First-principles data

Zr3SiO8 (space group Pmm2) by PBEsol → calculated density 5.515 g/cm^3, ⟨dNN⟩ 1.905 angstrom, unit cell dimension a 3.465 angstrom, unit cell dimension b 7.002 angstrom, lattice constant c 5.333 angstrom, average distance from the Si site to its 4 nearest neighbors 1.788 angstrom
InGaAlN3 (space group P3m1) by PBE (remark: without LO-TO splitting) → highest optical phonon frequency at Γ 723 1/cm
MgHfO3 (space group I4/mcm) by LDA → formation energy per atom -3.39 eV per atom
ordered ZnS0.75Se0.25 (space group P3m1) by HSE06 → calculated direct gap Eg,dir 2.850 eV
BiSbSe3, sheet by SevenNet-l3i5 (machine-learned potential) → formation energy per atom -0.32 eV per atom
ordered Cd0.5Mg0.5Te (space group P3m1) by LDA (remark: without LO-TO splitting) → highest optical phonon frequency at Γ 260 1/cm
ordered W0.5Mo0.5SeTe (space group Pm), applied [100]–[010] shear of +1.8% by PBE+D3(BJ) → ⟨dNN⟩ 2.610 angstrom, d_min(Mo–first shell) 2.514 angstrom, longest Mo–neighbour distance in the first coordination sphere 2.867 angstrom
CoAg2Cu (space group Pmm2) by PBE → magnetization M 0.40 Bohr magnetons per atom
R-Nb2O5 (space group C2/m) by MACE-MPA-0 (machine-learned potential) (remark: doubtful: it includes the strain energy of another functional's geometry) → formation energy per atom -2.72 eV per atom; vs lab value: Nb2O5 (α, P2/m): formation enthalpy = -1902 kJ/mol (298 K)
GeHf5N8 (space group I-4) by PET-OMat-S (machine-learned potential) → average volume per atom 14.7 A^3/atom
Hg3Zn3S5Se (space group P3m1), -2% biaxial strain in the (0001) plane by Stillinger-Weber (force field) → average volume per atom 22.3 A^3/atom
LuGaAl2O6 (space group Cm) by MACE-MPA-0 (machine-learned potential) → average volume per atom 11.2 A^3/atom
La2YAlO6 (space group P4/mmm) by r2SCAN → average volume per atom 13.4 A^3/atom
t-HfO2, biaxial ε∥ = +4.5%, (001) plane by HSE06@PBE → calculated band gap Eg 5.66 eV; vs lab value: HfO2 (phase not stated): band gap = 6.0 eV (gate dielectric)
WTi3C4 (space group R-3m), biaxial ε∥ = -0.8%, (10-10) plane by PBEsol → lattice constant c 29.68 angstrom, calculated density 7.902 g/cm^3, ⟨dNN⟩ 2.137 angstrom, d_min(W–first shell) 2.147 angstrom, longest W–neighbour distance in the first coordination sphere 2.155 angstrom, (10-10) out-of-plane strain 0.458 %
Hf2TaS3Se3 (space group P3m1), biaxial ε∥ = -3.6%, (0001) plane by PBE+D3(BJ) → average volume per atom 20.5 A^3/atom
tetragonal BaO2, biaxial ε∥ = -1.6%, (100) plane by PBEsol → εs 15.1; vs lab value: unstrained BaO2 (C11, I4/mmm): static permittivity = 10.7 (at 2 MHz)
TaNBr (space group P-3m1) by PBE → calculated band gap Eg 0.00 eV
CoNiIn2 (space group P4/mmm) by LDA → magnetization M 0.12 Bohr magnetons per atom
Sr2SnTiO6 (space group P4/mmm) by r2SCAN (remark: doubtful) → effective mass of electrons 0.70 mₑ
ordered Zr0.5Ti0.5Si2 (space group Amm2), biaxial ε∥ = +3%, (001) plane by r2SCAN → density of states N(E) averaged over approximately EF ± 0.2 eV 0.248 states/eV per atom
ScAlO3 (space group R3c), +1% biaxial strain in the (0001) plane by PBE (remark: doubtful) → effective mass of electrons 3.11 mₑ
In2GaS3 (space group Immm) by PET-MAD-S 1.6 (machine-learned potential) → min. optical phonon freq. at Γ (imag. as negative) -67.23 1/cm
MnPtNi2 (space group Pmmm) by PBE → average volume per atom 12.8 A^3/atom
HfZrTiN3 (space group P3m1) by r2SCAN → density of states N(E) averaged over approximately EF ± 0.4 eV 0.325 states/eV per atom
SnF2 (space group P41212), started as P212121 by PET-OMAD-S (machine-learned potential) → total energy with respect to the P41212 structure 0.00 meV atom⁻¹
Sr2PbTiO6 (space group P4mm), +4.5% shear strain between [110] and [001] by PET-OMat-S (machine-learned potential) → strain-induced change in total energy 2.729 meV atom⁻¹, σ_shear 1.422 GPa
Ni6SbTe2 (space group I4mm) by PET-OMAD-S (machine-learned potential) → average volume per atom 14.9 A^3/atom
Zn2SSe (space group P3m1) by PBEsol → unit cell dimension a 3.879 angstrom, lattice constant c 6.376 angstrom, calculated density 4.834 g/cm^3, ⟨dNN⟩ 2.351 angstrom
AgNiCuBi (space group P3m1), lattice parameters set to AgAuCuBi values by PBEsol → calculated band gap Eg 0.00 eV
alpha-MoSi2 by PBE → min. optical phonon freq. at Γ (imag. as negative) 264.8 1/cm
4H-SiC, biaxial ε∥ = -1%, (0001) plane by GW (G0W0@PBE) → calculated direct gap Eg,dir 4.248 eV; vs lab value: unstrained SiC (3C, F-43m): smallest direct gap = 6.0 eV (298 K)